optB88-vdW//rev-vdW-DF2 predicts that the reaction Al(CH3)2Cl* + RuCl2(CO)3* → Al(CH3)2Cl2* + RuCl(CO)3* on Al/Ru-terminated RuAl(110) (remark: the same calculation in rev-vdW-DF2 missed its lab check; a lower minimum lies just before the saddle; only an estimate, as no saddle converged; further bonds break past the saddle; the top lies below the separated reactants or products) has a barrier height from the separately adsorbed reactants of -0.04 eV.

optB88-vdW//rev-vdW-DF2 gives the reaction Ru(acac)2(CO)2* + O* → Ru(acac)(CO)2* + CH3C(O)2CHC(CH3)O* on Ru(10-15) (acac: acetylacetonate) (remark: the same calculation in rev-vdW-DF2 missed its lab check; the barrier may be far too high, as the path may not begin at the reactant's lowest pose; DFT didn't follow the whole path) a barrier height from the separately adsorbed reactants of 1.61 eV.

r²SCAN+rVV10//rev-vdW-DF2 predicts that the surface reaction CHCHCHCHCHCHO* + O* ⟶ CHCHCCHCHCHO* + OH* on the Rh(100) slab (remark: the same calculation in rev-vdW-DF2 missed its lab check) has a barrier height from the separately adsorbed reactants of 1.61 eV.

RPBE//rev-vdW-DF2 gives the reaction MoCl5* + Al* → MoCl4* + AlCl* on Mo(110) precovered with 14.3 Al per nm² (1.12 nm² cell) (remark: it may split as it lands; a lower path, on which other bonds change too, may exist) a barrier height from the separately adsorbed reactants of 0.76 eV.

r²SCAN+rVV10//rev-vdW-DF2 predicts that the reaction Ir(cod)(Cp)* + O* → Ir(cyclo[CCHCHCHCH])(cod)* + OH* on Ir(100) (cod: 1,5-cyclooctadiene) (remark: the same calculation in rev-vdW-DF2 missed its lab check; a lower minimum lies just before the saddle) has a barrier height from the separately adsorbed reactants of 0.42 eV.